Simulation summary

the (1 1 0) Ca1 Zn1 surface [Pm-3m] (15.3 Å thick film) was studied in PBEsol, where its mean density of states in a window of roughly ±0.2 eV centred on E_F equals 0.799 states/eV per atom.
the (0 0 1) Ba4 Br4 Ge1 surface [C2/m] (10.0 Å thick film) was studied in GAM, where its VBM depth below vacuum equals 3.0 eV.
Within HSE06, a neutral Ti-on-Al antisite defect (TiAl) (site 2 of 3) in Al5 Cu1 Ti6 [Cmmm] (36-atom cell, chemical potentials of the pure elements) (remark: doubtful: it includes the strain energy of another functional's geometry) is found to have a formation energy of 1.6 eV.
Cl substituting for O (site 5 of 5) in SrBiAsO5 [P-1] (1 in 30) was studied in PBEsol, where its total spin moment m_s of the cell equals 1 μ_B and its maximum spin magnetic moment on a single atom equals 0.157 μ_B.
Cu substituting for Cd in Ag2CdSiSe2Te2 [C2] (1 in 4) was studied in r2SCAN, where its unit-cell parameter a equals 13.72 Å, its b-axis lattice constant equals 5.990 Å, its lattice constant c equals 5.967 Å, its average distance from the dopant site to its 4 nearest neighbors equals 2.558 Å and its atomic volume change ΔΩ/Ω_0 equals -2.252 %.
Within HSE06, a Zr dopant on an Y site (ZrY) in Ag1 S2 Y1 [P2_12_12_1] (x_Zr = 12.5%) is found to have a computed max. energy gap near E_F of 1.965 eV and a computed occupied-unoccupied gap of 0.000 eV.
Sn3Sb6Te7Se5 [P1] was studied in HSE06, where its computed energy gap equals 0.5 eV.
Co1 Mn2 O6 [C2/m] was studied in PBEsol+DMFT (remark: not the ground state), where its largest local d moment surviving at long times in the paramagnet equals 2.927 μ_B and its instantaneous d-shell moment (maximum over sites) equals 3.141 μ_B.
Within HISS, the (1 0 0) Mg4 Ni1 O5 surface [C2/m] (12.8 Å thick film) is found to have a conduction band minimum below the vacuum level of 3.5 eV.
Within SCAN, a Hg dopant on an Ag site (HgAg) (10-fold site) in Ag1 O2 Sr1 [C2/m] (on 1 of 6 sublattice sites) (remark: doubtful: it includes the strain energy of another functional's geometry) is found to have a ΔE_sub of 0.3 eV.
Within PBEsol, the neutral H interstitial (H_{i}) in Al1 Ga2 In2 N5 [I-4m2] (supercell of 50 atoms) is found to have a computed max. energy gap near E_F of 0.784 eV and a computed occupied-unoccupied gap of 0.000 eV.
Within r2SCAN, the (0 1 0) As1 Ga2 In2 P3 surface [Cm] (8.1 Å thick film) is found to have a VBM depth below vacuum of 5.6 eV.
Within r2SCAN, Hg1 S1 Se1 Te2 Zn3 [Fmm2] is found to have a ρ of 6.032 g/cc, a mean NN distance of 2.509 Å, a unit-cell parameter a of 8.416 Å, a b-axis lattice constant of 8.460 Å, a lattice constant c of 23.60 Å and a mean nearest-neighbour (NN) distance of zinc for a coordination number of 4 of 2.534 Å.
Ge1 S2 Se2 Sn1 [P222] was studied in LDA (remark: doubtful: it includes the strain energy of another functional's geometry), where its energy of mixing ΔE_mix (reference states: SnSSe and GeSSe, both in space group Pccm) equals 1.899 meV per atom.
Ir1 Pt2 [P-3m1] was studied in r2SCAN, where its unit-cell parameter a equals 2.778 Å and its lattice constant c equals 6.698 Å.
Within r2SCAN, a neutral vacancy on the Se sublattice (VSe) (next to 2 Cd and 2 Mg) in Cd2 Mg1 Se1 Te2 [Cm] (36-atom cell, chemical potentials of the pure elements) is found to have a formation energy of 3.7 eV.